Calculated properties

At the HISS level, the Ca_Al–H_i center in wurtzite AlN (#186) (M_tot = 1 μ_B at q = -1, M_tot = 0 μ_B at q = -2) (remark: one charge is never the lowest (negative U); the pair isn't bound at some charges; from an extrapolated curve; such barriers missed their lab check, and real ones can be far lower) shows an E_b,p (classical, CC diagram, q = -2 before capture) of 1.19 eV.
According to HSE06, a Sn_Y center in bixbyite Y2O3 (Y site with 6 O ligands, mean bond length 2.28 Å, net spin moment 0 μB when the charge is -1 and 1 μB when it is -2) (remark: one charge is never the lowest (negative U); such barriers missed their lab check, and real ones can be far lower) has a classical electron capture barrier at charge -1 from the configuration coordinate diagram of 0.21 eV.
According to HISS, a Fe_Ti center in rutile (TiO2) (M_tot = 5 μ_B at q = -1, M_tot = 4 μ_B at q = -2) (remark: depends on the cell's size; from an extrapolated curve; such barriers missed their lab check, and real ones can be far lower) has a classical electron capture barrier at charge -1 from the configuration coordinate diagram of 0.02 eV.
At the r2SCAN level, a F_O center in α-quartz GeO2 (#152) (net magnetization 1 μB (q = 0), 0 μB (q = -1), metastable geometry for q = 0) (remark: one charge is never the lowest (negative U); it has rearranged away from the named sites; one vibration describes it poorly; such barriers missed their lab check, and real ones can be far lower) shows a classical electron capture barrier at charge 0 from the configuration coordinate diagram of 0.23 eV.
According to HSE06, a Ge_Zn center in zinc-blende ZnS (M_tot = 1 μ_B at q = +1, M_tot = 0 μ_B at q = 0) (remark: from an extrapolated curve; such barriers missed their lab check, and real ones can be far lower) has a classical electron capture barrier at charge +1 from the configuration coordinate diagram of 0.41 eV.
At the HISS level, a Pt_Al center in alpha-Al2O3 (M_tot = 1 μ_B at q = -4, M_tot = 0 μ_B at q = -5) (remark: it has rearranged away from the named sites; one charge is never the lowest (negative U); the same atoms are lower as another defect; an unsure charge correction; one vibration describes it poorly; such barriers missed their lab check, and real ones can be far lower) shows a classical electron capture barrier at charge -4 from the configuration coordinate diagram of 0.09 eV and a Marcus barrier height for electron trapping at the defect with charge -4 of 0.00 eV.
At the r2SCAN level, a Cd_Si center in diamond cubic Si (#227) (M_tot = 1 μ_B at q = -1, M_tot = 0 μ_B at q = -2) (remark: the carrier changes its orbital on the way; from an extrapolated curve; such barriers missed their lab check, and real ones can be far lower) shows an E_b,p (classical, CC diagram, q = -2 before capture) of 1.58 eV.
At the DD-r2SCAN level, B on Ga's site next to Li on Ga's site in wurtzite GaN (P63mc) (net spin 1 μB at charge +1 and 0 μB at charge 0, in a metastable form at charge +1) (remark: the same atoms are lower as another defect; such barriers missed their lab check, and real ones can be far lower) shows a classical electron capture barrier at charge +1 from the configuration coordinate diagram of 1.53 eV.
According to DD-r2SCAN, the W_In–O_i center in InGaZnO4 (#10) (cation-ordered structure, In site coordinated by 6 O, average distance 2.19 Å, total magnetic moment 1 μB for q = +2 and 0 μB for q = +1, metastable configuration for q = +2) (remark: one charge is never the lowest (negative U); the carrier changes its orbital on the way; from an extrapolated curve; such barriers missed their lab check, and real ones can be far lower) has an E_b,p (classical, CC diagram, q = +1 before capture) of 0.03 eV.
At the DD-r2SCAN level, interstitial H next to interstitial O in bixbyite In2O3 (Ia-3) (net spin 1 μB at charge +2 and 0 μB at charge +1, in a metastable form at charge +2) (remark: the pair isn't bound at some charges; the host also self-traps holes; from an extrapolated curve; such barriers missed their lab check, and real ones can be far lower) shows an E_b,p (classical, CC diagram, q = +1 before capture) of 0.09 eV and an E_b (Marcus), hole capture, q = +1 of 0.10 eV.
At the DD-r2SCAN level, the Mg_Si–P_C center in 4H-SiC (#186) (on the quasi-cubic site of C and the quasi-cubic site of Si, net spin 1 μB at charge 0 and 0 μB at charge -1) (remark: from an extrapolated curve; such barriers missed their lab check, and real ones can be far lower) shows an E_b,p (classical, CC diagram, q = -1 before capture) of 0.36 eV.
At the DD-r2SCAN level, a Pt_In center in zinc-blende InP (#216) (M_tot = 2 μ_B at q = +1, M_tot = 3 μ_B at q = 0) (remark: the spin is unsure; such barriers missed their lab check, and real ones can be far lower) shows a classical electron capture barrier at charge +1 from the configuration coordinate diagram of 1.42 eV, a Marcus barrier height for electron trapping at the defect with charge +1 of 2.03 eV and an E_b (Marcus), hole capture, q = 0 of 0.08 eV.
According to r2SCAN, a C_O center in MgO (#225) (M_tot = 0 μ_B at q = +6, M_tot = 1 μ_B at q = +5) (remark: it has rearranged away from the named sites; one charge is never the lowest (negative U); an unsure charge correction; one charge would lose its carrier to a band; the carrier changes its orbital on the way; such barriers missed their lab check, and real ones can be far lower) has an E_b,p (classical, CC diagram, q = +5 before capture) of 1.13 eV.
At the HSE06 level, K on Ga's site in beta-Ga2O3 (C2/m) (on the Ga site with 4 O neighbours at a mean 1.84 Å, net spin 4 μB at charge +2 and 3 μB at charge +1, in a metastable form at charge +1) (remark: the same atoms are lower as another defect; the spin is unsure; from an extrapolated curve; such barriers missed their lab check, and real ones can be far lower) shows a classical electron capture barrier at charge +2 from the configuration coordinate diagram of 1.41 eV and a Marcus barrier height for electron trapping at the defect with charge +2 of 1.63 eV.
According to HISS, a v_B center in cubic BN (M_tot = 3 μ_B at q = 0, M_tot = 2 μ_B at q = -1) (remark: the carrier changes its orbital on the way; such barriers missed their lab check, and real ones can be far lower) has an E_b,p (classical, CC diagram, q = -1 before capture) of 2.38 eV and an E_b (Marcus), hole capture, q = -1 of 1.72 eV.
According to DD-r2SCAN, La on Hf's site in HfSiO4 (I41/amd) (net spin 1 μB at charge 0 and 0 μB at charge -1) (remark: the carrier changes its orbital on the way; from an extrapolated curve; such barriers missed their lab check, and real ones can be far lower) has an E_b,p (classical, CC diagram, q = -1 before capture) of 0.01 eV.
According to HISS, N on O's site in monoclinic ZrO2 (P21/c) (on the O site with 3 Zr neighbours at a mean 2.09 Å, net spin 1 μB at charge +2 and 0 μB at charge +1, in a metastable form at charge +1) (remark: it has rearranged away from the named sites; one charge is never the lowest (negative U); the host also self-traps holes; from an extrapolated curve; such barriers missed their lab check, and real ones can be far lower) has an E_b,p (classical, CC diagram, q = +1 before capture) of 0.15 eV.
At the r2SCAN level, the Si_Hf–Si_Hf center in monoclinic HfO2 (#14) (M_tot = 0 μ_B at q = 0, M_tot = 1 μ_B at q = -1) (remark: one charge is never the lowest (negative U); one vibration describes it poorly; from an extrapolated curve; such barriers missed their lab check, and real ones can be far lower) shows a classical electron capture barrier at charge 0 from the configuration coordinate diagram of 0.58 eV and a Marcus barrier height for electron trapping at the defect with charge 0 of 0.33 eV.
At the r2SCAN level, the B_Ge–S_Ge center in alpha-Ge (M_tot = 0 μ_B at q = +1, M_tot = 1 μ_B at q = 0) (remark: such barriers missed their lab check, and real ones can be far lower) shows an E_b,p (classical, CC diagram, q = 0 before capture) of 0.00 eV.
At the HISS level, N on O's site in hexagonal La2O3 (P-3m1) (net spin 1 μB at charge 0 and 0 μB at charge -1) (remark: the host also self-traps holes; such barriers missed their lab check, and real ones can be far lower) shows an E_b,p (classical, CC diagram, q = -1 before capture) of 1.31 eV and an E_b (Marcus), hole capture, q = -1 of 1.20 eV.
According to r2SCAN, a Fe_Si center in sinoite (Si2N2O) (M_tot = 3 μ_B at q = +1, M_tot = 4 μ_B at q = 0) (remark: the spin is unsure; from an extrapolated curve; such barriers missed their lab check, and real ones can be far lower) has an E_b,p (classical, CC diagram, q = 0 before capture) of 0.10 eV and an E_b (Marcus), hole capture, q = 0 of 0.11 eV.
According to r2SCAN, the Al_Si–H_i center in β-Si3N4 (net magnetization 0 μB (q = 0), 1 μB (q = -1), metastable geometry for q = -1) (remark: one charge is never the lowest (negative U); one charge would lose its carrier to a band; from an extrapolated curve; such barriers missed their lab check, and real ones can be far lower) has a classical electron capture barrier at charge 0 from the configuration coordinate diagram of 0.36 eV, a Marcus barrier height for electron trapping at the defect with charge 0 of 0.39 eV and an E_b (Marcus), hole capture, q = -1 of 2.03 eV.
At the HISS level, N on O's site in HfZrO4 (Pc) (on the O site with 2 Hf + 2 Zr neighbours at a mean 2.19 Å, net spin 1 μB at charge +4 and 0 μB at charge +3) (remark: it has rearranged away from the named sites; one charge is never the lowest (negative U); such barriers missed their lab check, and real ones can be far lower) shows a classical electron capture barrier at charge +4 from the configuration coordinate diagram of 1.93 eV and a Marcus barrier height for electron trapping at the defect with charge +4 of 1.71 eV.
At the DD-r2SCAN level, the C_Si–F_O center in alpha-quartz SiO2 (#154) (net magnetization 0 μB (q = +1), 1 μB (q = 0), metastable geometry for q = 0) (remark: such barriers missed their lab check, and real ones can be far lower) shows an E_b,p (classical, CC diagram, q = 0 before capture) of 2.01 eV and an E_b (Marcus), hole capture, q = 0 of 1.80 eV.
According to DD-r2SCAN, Cl on S's site in 2H-MoS2 (P63/mmc) (net spin 0 μB at charge +1 and 1 μB at charge 0) (remark: such barriers missed their lab check, and real ones can be far lower) has an E_b,p (classical, CC diagram, q = 0 before capture) of 0.22 eV.
At the HSE06 level, a Ti_Al center in zinc-blende AlAs (M_tot = 1 μ_B at q = 0, M_tot = 2 μ_B at q = -1) (remark: such barriers missed their lab check, and real ones can be far lower) shows a classical electron capture barrier at charge 0 from the configuration coordinate diagram of 0.15 eV and a Marcus barrier height for electron trapping at the defect with charge 0 of 0.14 eV.